Within LAK on r2SCAN geometries, a Zn atom (neighbours O at 1.90 and 1.92 Å; nearest metal Zn at 2.83 Å; 1.67 Å from the defect) with the most spin in its sphere at an O vacancy (charge +1; the missing O was bonded to 1 Ga and 3 Zn; nearest metals Zn at 1.7 Å, Zn at 1.7 Å, Zn at 2.5 Å, Ga at 2.8 Å and Zn at 3.1 Å) in amorphous multicomponent oxide with In, Ga and Zn cations in a mole ratio of 1:3:6 (remark: not checked against measurements; a learned potential made the glass; the isotropic part lacks core polarization; this form is never the stable one in HSE06) is found to have an isotropic ⁶⁷Zn hyperfine coupling of 451 MHz, a principal ⁶⁷Zn hyperfine value (smallest in size) of 440 MHz, a principal ⁶⁷Zn hyperfine value (middle in size) of 443 MHz and a principal ⁶⁷Zn hyperfine value (largest in size) of 471 MHz.
Within HSE06 on r2SCAN geometries, the metal with the most spin at interstitial H (charge 0; with a neutral H atom or a hole on O) in reduced-density amorphous InGaZnO4 (ρ = 5.53 g cm⁻³) (remark: a learned potential made the glass; the isotropic part lacks core polarization; such forms are almost never the stable ones; most sites ionize in HSE06) is found to have an isotropic ⁶⁷Zn hyperfine coupling (mean over 9 sites where that is Zn) of -49.0 MHz, an isotropic ⁶⁷Zn hyperfine coupling (lowest of 9 sites where that is Zn) of -70.0 MHz, an isotropic ⁶⁷Zn hyperfine coupling (highest of 9 sites where that is Zn) of -10.0 MHz and a scatter (1σ) of the isotropic ⁶⁷Zn hyperfine coupling (over 9 sites where that is Zn) of 20 MHz.